DFT results

| crystal | space group | theory | bulk modulus [GPa] |
|---|---|---|---|
| Ti₆PdGe₂ | P6̄2m | r²SCAN | 134 |